First-principles data

compound; space group; case; theory; remark; Fermi contact term for ⁶⁹Ga [MHz]; dipolar hyperfine coupling T(⁶⁹Ga) (A∥ = A_iso + 2T) [MHz]
beta-Ga₂O₃; -; complex of In on the Ga site and S on the O site, charge +1, spin 1/2, on the O site with 3 Ga at a mean 1.91 Å and the Ga site with 6 O at a mean 2.00 Å, about C1 symmetry, nucleus: Ga with 3 O at 1.81 to 1.83 Å and 1 S at 2.23 Å, 2.23 Å from the atom with the most spin; DD-PBE0 on HSE06 geometries; "this charge is never the stable one; the isotropic part lacks core polarization"; -38.9; -1.43
α-GaN; -; complex of Cd on the Ga site and Zn on the Ga site, charge -1, spin 1/2, about C1 symmetry, nucleus: Ga with 4 N at 1.92 to 1.95 Å, 1.92 Å from the atom with the most spin; r²SCAN on HSE06 geometries; "the isotropic part lacks core polarization; in a test radical the isotropic part was over 25% off the all-electron value"; -77.7; -2.05
zinc-blende GaP; F4̄3m; Os on the Ga site, charge 0, spin 1/2, about C3v symmetry, nucleus: Ga with 4 P at 2.36 Å, 7.78 Å from the atom with the most spin, mean of 3 alike; PBEsol on HSE06 geometries; the isotropic part lacks core polarization; 28.0; 1.04
monoclinic ZrO2; P21/c; Ga on Zr's site, charge +1, spin 1, about C1 symmetry, nucleus: Ga with 5 O at 1.89 to 2.13 Å, part of the defect, 2.13 Å from the atom with the most spin; r²SCAN on HSE06 geometries; "a lower, rearranged state exists; the isotropic part lacks core polarization; in a test radical the isotropic part was over 25% off the all-electron value"; -47.8; 0.59
zinc-blende GaAs; F-43m; N on As's site next to O on As's site, charge 0, spin 1/2, about Cs symmetry, nucleus: Ga with 1 N at 2.03 Å and 3 As at 2.48 to 2.50 Å, 3.38 Å from the atom with the most spin; DD-PBE0 on HSE06 geometries; "this charge is never the stable one; the isotropic part lacks core polarization"; 89.4; 4.32